| formula | symmetry | functional | result |
|---|---|---|---|
| trigonal ThK₂Sb₂O₆ | P3̄m1 | r2SCAN+rVV10 | E_hull 85 meV per atom; E_coh 5.11 eV atom⁻¹; crystal density 4.66 g/cm^3; formation energy E_f calculated with spin–orbit coupling (SOC) -2.303 eV atom⁻¹ |
| rhombohedral Ca₃NaSbO₆ | R3̄c | r2SCAN | ΔHf -2.61 eV atom⁻¹ |